{"formula": "Ga substituting for Hf near the a-HfO₂/a-InGa₃Zn₂O₈ interface", "case": "at a depth of 1.9 Å in amorphous HfO₂ from interface 1, 6-fold coordinated by O", "xc": "HISS", "remark": "one site in one model; a metastable level in HSE06; involves a charge at which the stack's own anions bond to each other; not converged with the cell's size; the same calculation in HSE06 missed its lab check", "transition level above valence band of amorphous InGa3Zn2O8 (+1/0) [eV]": 2.79}